DFT results

* V<sub>2</sub>Ta<sub>2</sub>Mo<sub>3</sub> [#12]: DFT-r2SCAN average of the 8 shortest interatomic distances from the Ta site 2.763 Å